Calculated properties

We ran harmonic transition-state theory on rev-vdW-DF2 on the reaction Ru(hfac)(CO)* → Ru(CO)* + hfac* on Ru(0001) (hfac: hexafluoroacetylacetonate) (remark: this method missed its lab check on barriers; the saddle has no imaginary mode on a rigid slab) and found that its log10 of the forward rate coefficient in s⁻¹ at 200 °C is 5.4, its log10 of the forward rate coefficient in s⁻¹ at 300 °C is 6.7, its log10 of the forward rate coefficient in s⁻¹ at 400 °C is 7.6 and its log10 of the reverse rate constant in s⁻¹ at 300 °C, per site at unit coverages is 7.9.